Calculated properties

Within PET-OMat-S (machine-learned potential), GdYBi₂ intermetallic (space group R3̄m) is found to have a c44 of 37.91 GPa, a Poisson's ratio from the Hill-averaged bulk and shear moduli of 0.284, a longitudinal wave speed cL in a polycrystal of 3.155 km/s, a shear sound speed (polycrystalline) of 1.732 km/s and an elastic Debye temperature θD of 180.4 K.
Within DFT (PBE), Ga₂SeTe₃Tl₂ (space group Cmmm) is found to have a computed energy gap of 0.51 eV.